According to PBE, AlGa₂P₃ [Cmc2₁, No. 36] (Cmc21 ordered phase, 33% dissimilar pairs) has an energy relative to the Cmc21 order with 44% unlike pairs of -0.413 meV/atom.